[HSE06+D3] monoclinic TeI3 (Cm, No. 8), on the lattice of TeBr3 (remark: without LO-TO splitting): highest zone-center phonon = 194 cm⁻¹
[MACE-MPA-0 (machine-learned potential)] rhombohedral Mg2AsI (R3m, No. 160): lowest optical phonon at the zone centre (negative if imaginary) = 54.99 cm⁻¹